First-principles data

| Compound | Symmetry | Case | Theory | Remark | Surface energy [J/m²] |
|---|---|---|---|---|---|
| AlGe2Si2As | P3m1 | (10-16) facet | r²SCAN | may be polar | 1.31 |
| LiCo2Si | Fm-3m | (100) surface, no spin | r²SCAN | - | 2.58 |
| FePd | P4/nmm | (001) facet | r²SCAN | - | 1.54 |
| TiBi4 | P4/mcc | (310) facet | r2SCAN+rVV10 | - | 0.43 |
| LiLaMg2 | Cmcm | (131) facet | r²SCAN | - | 0.74 |
| Zr2P4O13S | C2 | (001) surface | r2SCAN+rVV10 | may be polar | 0.48 |
| Ta3BC2 | P-3m1 | (01-12) facet | r²SCAN | - | 1.74 |
| MgAs2Cl2 | P-3m1 | (10-15) surface | r2SCAN+rVV10 | - | 0.46 |
| SnO | R3 | (11-20) facet | r2SCAN+rVV10 | - | 0.52 |
| MgMnSe2 | P-4m2 | (112) facet | r²SCAN | - | 0.53 |
| Pb3Bi2Te6 | C2/m | (11-1) facet | r2SCAN+rVV10 | - | 0.34 |
| Ra2TiSnO6 | Fm-3m | (111) surface | r²SCAN | may be polar | 1.87 |